A neutral Zn-site vacancy (V_Zn) (site 1 of 3) in ordered Mg0.4Zn0.6O (space group R3m) (30-atom cell) was studied in PBE (remark: doubtful: the moment doesn't fit the electron count, so bands are partly filled on this k-mesh), where its net μ_spin per cell equals 1.758 Bohr magnetons and its largest on-site spin moment equals 0.335 Bohr magnetons.

Substitutional Cu on the Zn site (Cu_Zn) in ordered Cd0.5Zn0.5O (space group Pmn21) (1 in 8) was studied in optB88-vdW, where its net μ_spin per cell equals 1.074 Bohr magnetons and its largest on-site spin moment equals 0.567 Bohr magnetons.

Within r²SCAN, substitutional In on the Sr site (In_Sr) in cubic strontium difluoride (1 in 8) is found to have a net μ_spin per cell of 1 Bohr magnetons and a largest on-site spin moment of 0.519 Bohr magnetons.

Sn substituting for Al (site 5 of 8) in Al8Se5S3 (space group P3m1) (1 in 24) was studied in r²SCAN+D3(BJ) (remark: doubtful), where its net μ_spin per cell equals 0.375 Bohr magnetons and its largest on-site spin moment equals 0.017 Bohr magnetons.

Within r²SCAN, substitutional Sb on the Mg site (Sb_Mg) in ilmenite-type magnesium titanium trioxide (1 in 8) is found to have a net μ_spin per cell of 1 Bohr magnetons and a largest on-site spin moment of 0.124 Bohr magnetons.

A neutral Mg-site vacancy (V_Mg) in magnesite (magnesium carbonate) (space group R-3c) (40-atom cell) was studied in PBEsol, where its net μ_spin per cell equals 2 Bohr magnetons and its largest on-site spin moment equals 0.098 Bohr magnetons.

A neutral Ni-site vacancy (V_Ni) in NiBrI (space group R3m) (24-atom cell) was studied in LDA (remark: doubtful: the moment doesn't fit the electron count, so bands are partly filled on this k-mesh), where its net μ_spin per cell equals 3.333 Bohr magnetons and its largest on-site spin moment equals 1.168 Bohr magnetons.

Substitutional Cl on the O site (Cl_O) (4-fold site) in lithium metagermanate (Li2GeO3) (space group Cmc21) (1 in 18) was studied in r²SCAN, where its net μ_spin per cell equals 1 Bohr magnetons and its largest on-site spin moment equals 0.152 Bohr magnetons.